Computed values

According to PET-OMat-S (machine-learned potential), Sc-site Y in Sc2SbBi (P6_3/mmc) (1/16 substitution) has a substitution energy of -0.31 eV.
At the DFT (PBEsol) level, MgCu2SiSSe3 (Cm) shows a transverse speed of sound in a polycrystal of 2.371 km/s and an elastic Debye temperature of 288.7 K.